We ran r2SCAN ΔSCF on r2SCAN+rVV10 geometries on a surface Hf atom (bonded to 5 O and F, and to Cl of the adsorbate; 3.4 Å below the adsorbate-free surface's top heavy atom) beside intact adsorbed SiMe3Cl on amorphous HfO2 surface at a coverage of 6.7 F atoms per nm² (coverage = 0.84/nm2) (remark: its lab check passed, but had no case like this; one small patch, and a learned potential made the glass; the surface is metastable, as it has a lower form; less sure for a transition metal in a compound) and found that its binding energy offset of the hafnium 4f7/2 photoemission peak from the substrate's own peak is 0.69 eV, its Hf 4f7/2 initial-state shift vs. the substrate line is 0.64 eV and its final-state component of the Hf 4f7/2 CLS (referenced to the substrate line) is 0.05 eV.